Computed values

Formula	Symmetry	Case	Functional	Result
cubic Ba2TiRuO6	Fm-3m	-	GGA-PBEsol	lowest optical phonon at the zone centre (negative if imaginary) 137.4 cm⁻¹
monoclinic PbCdSnTe3	Cm	uniaxial strain ∥ [100]: +3%	GGA-PBE	energy relative to the unstrained cell 2.280 meV/atom; uniaxial stress, positive in tension 0.723 GPa